Simulation summary

- In8C in P21/c: DFT (r2SCAN) cell volume per atom 24.8 Å3/atom